Crystal & Space group & Method & Remark & Result \\
\hline
CsSnVBr6 & P312 & r2SCAN+U+rVV10 & - & ΔE_f -1.18 eV per atom \\
BaRhPt2Ga4 & R-3m & r2SCAN meta-GGA & - & ε_2^inter(0.5 eV) 26; ε_2^inter(0.75 eV) 28; ε_2^inter(1 eV) 34; ε_2^inter(1.25 eV) 25; ε_2^inter(1.5 eV) 17; ε_2^inter(2 eV) 14 \\
ThPb3 & Pm-3m & r2SCAN meta-GGA & - & V_zz(Th) 0.00 ×10²¹ V/m²; V_zz(Pb) 48.7 ×10²¹ V/m²; η of the EFG at Pb 0.00 \\
Sr3YPt8 & R3m & r2SCAN meta-GGA & - & Bader volume averaged over Sr sites 16.4 Å^3; Bader volume averaged over Y sites 15.2 Å^3; Bader volume averaged over Pt sites 21.3 Å^3 \\
ordered Hf0.25Zr0.75O2 & P-1 & r2SCAN shifted to the HSE06 gap & - & refractive index at 589 nm for light polarized at 9° to b 2.09; RI at 589 nm (4° from the c axis) 2.16; refractive index at 589 nm for light polarized at 19° to a 2.17 \\
Sc5Rh2 & C2/c & r2SCAN meta-GGA & - & resistivity–mean free path product along the worst axis 41.0 ×10⁻¹⁶ Ω m² \\
BaSr2LaRh & P4/mmm & r2SCAN meta-GGA & metallic, and in good metals electrons carry most of the heat & bulk modulus divided by modulus of rigidity 1.87; P-wave velocity V_P 3.00 km/s; transverse wave speed c_T 1.68 km/s; average sound velocity 1.87 km/s; T_D 159 K; minimum phonon thermal conductivity 0.29 W m-1 K-1 \\
NiCu6Zn12 & R-3 & r2SCAN meta-GGA & - & absolute value of eQV_zz/h at the copper nucleus 14.7 MHz; highest Cu NQR frequency 8.36 MHz \\